According to GGA-PBEsol, the band of the symmetric N-H stretch of hydrogen-bonded NH2 bonded to two Si (one mode per cell) at the reacting site after the step N-MoF5* + NH3 → N-MoF4(NH2)* + HF (earlier: MoF6 binds at N-H and loses F as HF; one surface proton had also moved) on β-Si₃N₄(0001) with NH₂ and NH coverages of 6.0 and 6.0 nm⁻² (cell area 1.5 nm²) (remark: not checked against measurements; the product may have lower forms; rough, from few k-points) has an infrared intensity (per cell, summed over both in-plane directions) of 1200 km/mol. At the GGA-PBEsol level, the band of the antisymmetric deformation of CH3 bonded to N (mixed with the umbrella of CH3 bonded to N; the lower in wavenumber of 2 such; 3 modes per cell) at the reacting site after the step Si-H* + Hf(NEtMe)4 → Si-Hf(NEtMe)3* + HNEtMe on hydrogen-terminated silicon (111) with one hydrogen atom on every surface atom (cell area 1.2 nm²) (remark: not checked against measurements; the product may have lower forms; rough, from few k-points) shows an infrared intensity (per cell, summed over both in-plane directions) of 29 km/mol. According to GGA-PBEsol, the band of the O-C stretch of CH3 bonded to O (mixed with the skeletal bend at Ru bonded to O and 9 Ru; one mode per cell) at the reacting site before the step OMe* + H* → MeOH (earlier: MeOH dissociates at a bond to H) on bare Ru(0001) (1.0 nm² cell) (remark: not checked against measurements) has an infrared intensity (per cell, field normal to the surface) of 46 km/mol. At the r2SCAN+rVV10 level, the band of the umbrella of SiH3 bonded to Si (one mode per cell) at the reacting site after the step SiH4(g) → SiH3* + H* (at the two atoms of one dimer (bare Si and bare Si)) on clean Si0.5Ge0.5(001)-2×1 (cell area 2.5 nm²) (remark: not checked against measurements; this method's intensities are noisy on Si and Ge, and weak ones by twofold or more; the product may have lower forms) shows an infrared intensity (per cell, field normal to the surface) of 120 km/mol. According to GGA-PBEsol, the band of the rock of NH3 bonded to Ga (mixed with the wag of NH2 bonded to Ga; the higher in wavenumber of 2 such; 3 modes per cell) on GaN(0001) with 0.75 ML NH₂ and 0.25 ML NH₃ on the top-layer Ga atoms (cell area 1.0 nm²) (remark: not checked against measurements; the slab has an unscreened polarization field; rough, from few k-points) has an infrared intensity (per cell, summed over both in-plane directions) of 590 km/mol. According to GGA-PBEsol, the band of the antisymmetric Si-O stretch of O bonded to two Si (the higher in wavenumber of 2 such; one mode per cell) on α-cristobalite SiO2(101) with 2.4 OSiMe3 and 2.4 OH per nm² (1.6 nm² cell) (remark: not checked against measurements; one of several forms of this termination; rough, from few k-points) has an infrared intensity (per cell, summed over both in-plane directions) of 90 km/mol. According to GGA-PBEsol, the band of the bend of OH bonded to two Al (mixed with the symmetric N-C stretch of CH3 bonded to N; rock of CH3 bonded to N; the higher in wavenumber of 2 such; 2 modes per cell) at the reacting site after the step O-H* + SiMe2(NMe2)2 → O-SiMe2(NMe2)* + HNMe2 on hydroxylated α-Al2O3(0001), with 15.3 bridging OH per nm² (1.4 nm² cell) (remark: not checked against measurements; the product may have lower forms; rough, from few k-points) has an infrared intensity (per cell, summed over both in-plane directions) of 120 km/mol. At the r2SCAN+rVV10 level, the band of the rock of SiH3 bonded to Si (2 modes per cell) at the reacting site after the step Si2H6(g) → Si2H5* + H* (at the two atoms of one dimer (bare Si and bare Si)) on clean Si0.25Ge0.75(001)-2×1 (2.5 nm² cell) (remark: not checked against measurements; this method's intensities are noisy on Si and Ge, and weak ones by twofold or more; the product may have lower forms) shows an infrared intensity (per cell, field normal to the surface) of 3.6 km/mol. At the GGA-PBEsol level, the band of the wag of CH2 bonded to C and N (mixed with the umbrella of CH3 bonded to C; 3 modes per cell) at the reacting site after the step Ge-H* + Hf(NEtMe)4 → Ge-Hf(NEtMe)3* + HNEtMe on 2×1-reconstructed (100) face of germanium with one hydrogen atom chemisorbed on every dimer atom (cell area 1.3 nm²) (remark: not checked against measurements; the product may have lower forms) shows an infrared intensity (per cell, field normal to the surface) of 3.7 km/mol. According to GGA-PBEsol, the band of the Al-N stretch of NH2 bonded to Al (mixed with the motion of the slab's own bonds; one mode per cell) at the reacting site after the step N-H* + Hf(NMe2)4 → N-Hf(NMe2)3* + HNMe2 on AlN(10-10), with one NH2 on each top Al and one H on each top N (0.9 nm² cell) (remark: not checked against measurements; the product may have lower forms; rough, from few k-points) has an infrared intensity (per cell, summed over both in-plane directions) of 4.8 km/mol. According to rev-vdW-DF2, the band of the skeletal bend at Mo bonded to C, Cl and two O (mixed with the Mo-Cl stretch of Cl bonded to Mo; one mode per cell) at the reacting site after the step C-H* + MoO2Cl2 → C-MoO2Cl* + HCl on diamond(111), with one H on each top C atom (0.9 nm² cell) (remark: not checked against measurements; the product may have lower forms; less sure, as it couples to atoms that were held) has an infrared intensity (per cell, field normal to the surface) of 3.5 km/mol. According to rev-vdW-DF2, the band of the O-H stretch of hydrogen-bonded OH bonded to two Hf (the higher in wavenumber of 2 such; one mode per cell) at the reacting site after the step O-H* + HfCl4 → O-HfCl3* + HCl on hydroxylated (001) face of monoclinic-phase HfO₂ with bridge-bonded OH at an areal density of 7.6 nm⁻² (cell area 1.1 nm²) (remark: not checked against measurements; the product may have lower forms) has an infrared intensity (per cell, field normal to the surface) of 3.6 km/mol. At the rev-vdW-DF2 level, the band of the Si-H stretch of SiH bonded to Ge and two Si (one mode per cell) at the reacting site after the step SiH2Cl2(g) → SiHCl2* + H* (at the two atoms of one dimer (bare Si and bare Si)) on clean Si0.75Ge0.25(001)-2×1 (cell area 2.4 nm²) (remark: not checked against measurements; the product may have lower forms) shows an infrared intensity (per cell, field normal to the surface) of 9.6 km/mol. At the r2SCAN+rVV10 level, the band of the bend of OH bonded to Si (mixed with the antisymmetric Si-N stretch of NH bonded to two Si; the 2nd highest in wavenumber of 3 such; one mode per cell) on amorphous Si₂N₂O with surface NH₂ (1.7 nm⁻²), OH (3.4 nm⁻²) and NH (3.4 nm⁻²) (cell area 1.2 nm²) (remark: not checked against measurements; one small patch, and a learned potential made the glass) shows an infrared intensity (per cell, field normal to the surface) of 0.1 km/mol. According to rev-vdW-DF2, the band of the antisymmetric Zn-F stretch of F bonded to two Zn (mixed with the antisymmetric Zn-O stretch of O bonded to four Zn; the lower in wavenumber of 2 such; 4 modes per cell) on fluorinated wurtzite ZnO(10-10), with 11.9 F per nm² (cell area 1.3 nm²) (remark: not checked against measurements; less sure, as it couples to atoms that were held) has an infrared intensity (per cell, field normal to the surface) of 0.2 km/mol.